DFT results

compound & space group & system & method & result \\
\hline
BaPtTeO$_{6}$ & P312 & - & r2SCANh & formation energy -1.55 eV/atom \\
Sc$_{4}$AgZn$_{3}$ & P4/mmm & (110)-oriented surface & r2SCAN & surface energy 1.40 J/m2 \\